| Crystal | Space group | System | Functional | Remark | Energy measured from that of the R3 ordering with an unlike-pair fraction of 75% [meV atom⁻¹] |
|---|---|---|---|---|---|
| Ga2ScAlO6 | R3 | R3 order with 12% unlike pairs | DFT (PBEsol) | - | 3.208 |
| ordered InGa0.5Al0.5S3 | R3 | R3 order with 12% unlike pairs | r2SCAN+rVV10 | doubtful: it includes the strain energy of another functional's geometry | 0.842 |